DFT results

Formula  Space group  System  Theory  Remark  Result
process e⁻ + SiH(NSi2H6) → SiH + NSi2H6⁻ (dissociative attachment, gas phase)  -  -  ωB97M-V//ωB97X-D3(BJ)  not checked against measurements  thermodynamic energy threshold E_thr at 0 K 1.71 eV
HfO2  Pca21  N on O's site next to interstitial H, charge 0, at a 3-fold site of O, C1 symmetry, atom: the defect's H, with 1 N and 2 Hf as neighbours  DFT (r2SCAN)  -  H···O distance to the nearest acceptor that the N–H bond points toward 2.09 Å; donor–acceptor distance d(N···O) for the closest acceptor faced by N–H 2.76 Å; angle at H between the donor N and the nearest acceptor (O) that the N-H group faces 122 °
hydrogen-free a-SiOC containing 9 at.% carbon (Si42C10O64 cell)  -  reaction Si-C + H2O → Si-OH + H-C of one molecule with one Si-C bond, single site chosen for low TS energy, bond length: 1.94 Å, attacked Si coordination: 3 O + 1 C, leaving C coordination: 4 Si, angles to the bond at that C: 106°, 110°, 114°  transition-state theory on r2SCAN+rVV10  not checked against measurements; the glass is a bond-switching model; no tunnelling or back reaction  log10 of the frequency factor in s⁻¹ at 25 °C, zero-point term included 12.0; log10 rate coefficient (s⁻¹, molecule already at the bond, 400 °C) 4.1; log10 of the reaction rate per bond in s⁻¹ at 400 °C, in equilibrium with the gas at 1 bar 1.1; log10 of the frequency factor in s⁻¹ at 400 °C, zero-point term included 11.7; log10 rate coefficient (s⁻¹, molecule already at the bond, 900 °C) 7.2; log10 of the reaction rate per bond in s⁻¹ at 900 °C, in equilibrium with the gas at 1 bar 2.8
SiO adsorbed on RhSi(011) (MnP type, b < a < c setting) with Si termination  -  -  r2SCAN+rVV10//rev-vdW-DF2  the same calculation in rev-vdW-DF2 missed its lab check on binding energies  harmonic-oscillator adsorption free energy at 10 Pa, 200 °C -2.12 eV; harmonic-oscillator adsorption free energy at 10 Pa, 300 °C -1.86 eV; harmonic-oscillator adsorption free energy at 10 Pa, 400 °C -1.62 eV
C2H2 adspecies on the Si termination of Mo5Si3(110)  -  -  rev-vdW-DF2  -  change in zero-point energy upon adsorption 0.11 eV; adsorbate net charge from Bader charge analysis -1.55 e; work-function difference between the surface with and without the adsorbate, one adsorbate per 1.01 nm² -0.33 eV; largest harmonic frequency of the adsorbed species 3049 cm-1
4H-carborundum  P63mc  antimony dopant on a carbon site (Sb_C), 4H polytype, C(h) site, neutral charge state, 1 unpaired electron, defect concentration 1×10²⁰ cm⁻³, directionally averaged  PBEsol (partly with r2SCAN force constants) + T-matrix and Boltzmann transport  the same calculation in r2SCAN missed its lab check; leaves out scattering by the defect's spin or reorientation; from a small supercell, whose images affect the defect strongly; sensitive to a small gap between the defect's levels  κ_lat at room temperature with the defects modeled as pure mass disorder 148 W/mK; phonon thermal conductivity at room temperature with defect-induced force-constant changes but no mass difference 217 W/mK
α-quartz SiO2  P3221  C on Si's site next to Ga on Si's site, charge -1, C1 symmetry, local vibrational mode: the 3rd highest of 5, in a phonon gap  DFT (r2SCAN)  -  modal KE fraction (O neighbour, 1.43 Å from defect C) 0.35; modal KE fraction (O neighbour, 1.41 Å from defect C) 0.17; fraction of the mode's kinetic energy localized on the defect's C atom 0.15; largest single-atom fractional contribution to the kinetic energy of the mode among 3 nearby silicon atoms 0.15; modal KE fraction (O neighbour, 1.42 Å from defect C) 0.04; fractional contribution of a nearby silicon atom to the kinetic energy of the mode (2nd highest of 3 such contributions) 0.03
polar orthorhombic (Pca21) ZrO2 with Ta on 6.25% of the cation sites and N on 3.12% of the anion sites  -  stress-free, one quasi-random Zr30Ta2O62N2 cell, single domain, axis 1 the long one and 3 along the polarization as counted from fluorite  DFT-LDA  not checked against measurements  e33 piezoelectric coefficient -1.68 C m⁻²; e31 piezoelectric coefficient -1.36 C m⁻²; e32 piezoelectric coefficient -1.75 C m⁻²; e15 piezoelectric coefficient -0.24 C m⁻²; e24 piezoelectric coefficient 0.82 C m⁻²
beta-gallia  -  nickel dopant on a gallium site (Ni_Ga), charge 0, spin 1/2, on the Ga site with 6 O at a mean 2.00 Å, about C1 symmetry, nucleus: O with 3 Ga at 1.85 to 2.03 Å and 1 Ni at 2.12 Å, 2.12 Å from the atom with the most spin  DD-PBE0 on HSE06 geometries  -  isotropic part of the ¹⁷O hyperfine tensor -49.0 MHz; axial component of the ¹⁷O hyperfine tensor, (A∥ − A_iso)/2 -12.6 MHz; e²qQ/h for ¹⁷O -2.59 MHz; N↑ − N↓ in the atom's Voronoi cell 0.070 electrons
wurtzite gallium mononitride  P63mc  chromium dopant on a gallium site (Cr_Ga), charge 0, spin 3/2, about C1 symmetry, nucleus: Ga with 4 N at 1.94 to 1.95 Å, 3.21 Å from the atom with the most spin  DD-PBE0 on HSE06 geometries  -  ⁶⁹Ga quadrupole coupling constant -2.13 MHz; N↑ − N↓ in the atom's Voronoi cell 0.013 electrons
SiFI3* → SiFI2* + I* on the Si-terminated NbSi2(10-12) surface  -  -  harmonic transition-state theory on r2SCAN+rVV10//rev-vdW-DF2  the same calculation in rev-vdW-DF2 missed its lab check on barriers  200 °C forward rate constant, log10(k/s⁻¹) 9.9; 300 °C forward rate constant, log10(k/s⁻¹) 10.4; 400 °C forward rate constant, log10(k/s⁻¹) 10.8; log₁₀(k_−1/s⁻¹), reverse step, per site with θ = 1 for each reacting adsorbate, T = 300 °C -4.3; log10 of the reaction probability per gas-surface collision at 300 °C -0.9
β-Si3N4(0001) with 6.0 NH2/nm² and 6.0 NH/nm²  -  band of the umbrella of CH3 bonded to C (2 modes per cell) at the reacting site after the step N-H* + Hf(MeCp)2Me(OMe) → N-Hf(MeCp)2(OMe)* + CH4, cell area 1.5 nm²  DFT (PBEsol)  not checked against measurements; the product may have lower forms; rough, from few k-points  in-plane IR intensity per cell (x + y) 2.3 km/mol
gas-phase electron-impact dissociative ionization e + AlH2(AsH3) → AlH2⁺ + AsH3 + 2e  -  -  CCSD(T)//ωB97X-D3(BJ)  not checked against measurements  thermodynamic energy threshold E_thr at 0 K 7.52 eV
Co(0001) with an adlayer of O atoms  -  surface cell area 0.85 nm²  rev-vdW-DF2  not checked against measurements  E_f per adsorbate at 15.3 nm⁻² (average, referenced to O2(g)) -2.02 eV; E_f per adsorbate at 16.5 nm⁻² (average, referenced to O2(g)) -1.95 eV; E_f per adsorbate at 18.8 nm⁻² (average, referenced to O2(g)) -1.80 eV
(110) surface of silicon with every outermost atom terminated by a single hydrogen atom  -  etch step (*Si)(*SiH)SiH2 + H(g) → (*SiH)SiH3 + *Si• (H• breaking the Si-Si back bond; once the site has reacted with 1 H2), 1.25 nm² surface cell  RPBE//r2SCAN+rVV10  not checked against measurements  ΔE_rxn from isolated reactants to product -1.58 eV
hydroxyl-covered hexagonal La2O3(0001) (OH coverage 10.0 nm⁻²)  -  reaction OH* + aniline → NHPh* + H2O, cell footprint 1.20 nm², gas pressure set to 10 Pa  transition-state theory on optB88-vdW//r2SCAN+rVV10  r2SCAN+rVV10 missed its lab check on sticking probabilities; includes a rearrangement of the surface; the slab has a lower form; the surface has many forms, and lower ones may exist  Arrhenius Ea of the reaction from the adsorbed state at 250 °C 0.29 eV; log10 k_fwd (k_fwd in s⁻¹, adsorbed reactant) at 250 °C 9.8